DFT results

Within r²SCAN on r²SCAN+rVV10 geometries, intact adsorbed GaEt3 on distorted form of the adsorbate-free c-TaN(100) surface (coverage 0.65 per nm²) (remark: the thin slab distorts; the surface is metastable, as it has a lower form) is found to have a Φ (with adsorbate) of 3.12 eV.

Within r²SCAN on r²SCAN+rVV10 geometries, intact adsorbed SiH3(NEt2) on pristine Cu(111) (coverage 1.14 per nm²) is found to have a Φ (with adsorbate) of 3.66 eV.

Within r²SCAN on r²SCAN+rVV10 geometries, reacted SO2 (split into 2 × O (on Mo) and S (on Mo)) on pristine Mo(110) (coverage 0.89 per nm²) (remark: other products may be lower) is found to have a Φ (with adsorbate) of 4.80 eV.

Within r²SCAN on r²SCAN+rVV10 geometries, reacted Br2 (split into 2 × Br (on W)) on pristine W(110) (coverage 0.88 per nm²) (remark: other products may be lower) is found to have a Φ (with adsorbate) of 4.55 eV.

Intact adsorbed MoCl5 on Ir(111) with a quarter monolayer of O adsorbed at fcc hollows in a (2×2) pattern (coverage 0.98 per nm²) was studied in r²SCAN on r²SCAN+rVV10 geometries (remark: may be in another magnetic state; at best metastable, as a reacted form is lower; a bond of the surface opens), where its Φ (with adsorbate) equals 6.13 eV.

Intact adsorbed TaCl5 on (111) face of TiN with a full O adlayer, one-third H-capped, occupying the positions of the missing next N layer (coverage 1.08 per nm²) was studied in r²SCAN on r²SCAN+rVV10 geometries (remark: an idealized termination; a bond of the surface opens), where its Φ (with adsorbate) equals 4.58 eV.